## RbKAgAs (P21/m)
PBEsol results
average bond length from Ag to its 2 closest atoms: 2.520 angstrom